Simulation summary

We ran DFT-r2SCAN on B at the Σ3 (111)[1-10] symmetric tilt grain boundary of bcc W (A = 0.70 nm² per solute) (remark: this method missed its lab check) and found that its segregation energy at the most stable site, relative to an interstitial site in bulk W (negative = favorable segregation) is -3.57 eV.